DFT results

Task: estimate the DFT-PBEsol result for the neutral Va_{Re} defect (site 1 of 2) in WRe3B8 (space group Cm) (24-atom supercell, referenced to the pure elements).
Answer: formation energy 5.86 eV

Q: What does DFT-PBEsol give for the neutral Va_{Sb} defect in ZnSnAsSb (space group R3m) (28-atom supercell, referenced to the pure elements)?
A: The formation energy is 1.11 eV.

Q: What does DFT (LDA) give for the neutral N_{i} defect in Ta5NbN6 (space group Cm) (24-atom supercell, referenced to the pure elements) (remark: doubtful: it includes the strain energy of another functional's geometry)?
A: The formation energy is -0.63 eV.

Task: estimate the PET-OMat-S (machine-learned potential) result for the neutral P_{i} defect in Ga4NP3 (space group P-4m2) (32-atom supercell, referenced to the pure elements).
Answer: formation energy 1.24 eV

Task: estimate the DFT-PBE result for the neutral Cu_{Al} defect in khatyrkite (Al2Cu) (24-atom supercell, Al-rich conditions).
Answer: formation energy 0.94 eV

Q: What does RPBE give for a neutral W-on-Si antisite in WSiC2 (space group P63mc) (32-atom cell, from the pure elements) (remark: doubtful: it includes the strain energy of another functional's geometry)?
A: The formation energy is 1.41 eV.

Task: estimate the DFT (LDA) result for a neutral Nb-on-Ti antisite in TiNbN2 (space group I41/amd) (32-atom cell, from the pure elements) (remark: doubtful: it includes the strain energy of another functional's geometry).
Answer: formation energy 1.37 eV

Q: What does DFT-PBEsol give for a neutral O vacancy in rutile TiO2 (space group P42/mnm) (24-atom cell, O-rich) (remark: doubtful: it includes the strain energy of another functional's geometry)?
A: The formation energy is 4.90 eV.

Q: What does PBE+D3(BJ) give for the neutral Va_{V} defect in MoVS4 (space group P-6m2) (24-atom supercell, referenced to the pure elements)?
A: The formation energy is 5.36 eV.

Q: What does SCAN give for a neutral Li interstitial in WMoSe3Te (space group P3m1) (24-atom cell, from the pure elements) (remark: doubtful: it includes the strain energy of another functional's geometry)?
A: The formation energy is 0.00 eV.

Q: What does DFT-r2SCAN give for a neutral S vacancy in anhydrite (CaSO4) (space group Cmcm) (36-atom cell, from the pure elements) (remark: doubtful: it includes the strain energy of another functional's geometry)?
A: The formation energy is 13.85 eV.

Task: estimate the DFT-r2SCAN result for the neutral Va_{Zr} defect in HfZr4N5 (space group I4/m) (30-atom supercell, referenced to the pure elements).
Answer: formation energy 2.19 eV

Q: What does PBE+D4 give for the neutral Va_{K} defect in buetschliite (K2CaC2O6) (33-atom supercell, referenced to the pure elements) (remark: doubtful: it includes the strain energy of another functional's geometry)?
A: The formation energy is 3.89 eV.

Task: estimate the DFT-PBE result for a neutral S-on-Re antisite in TaReS2Te2 (space group Imm2) (24-atom cell, from the pure elements) (remark: doubtful: it includes the strain energy of another functional's geometry).
Answer: formation energy 1.97 eV

Task: estimate the PET-OMat-S+D3(BJ) (machine-learned potential) result for the neutral Va_{Sb} defect (next to 2 Se and 4 Te) in Sb4SeTe5 (space group P-1) (30-atom supercell, referenced to the pure elements).
Answer: formation energy 1.41 eV

Task: estimate the PET-OMat-S (machine-learned potential) result for the neutral N_{Al} defect in AlGaN2 (space group P3m1) (36-atom supercell, referenced to the pure elements).
Answer: formation energy 8.86 eV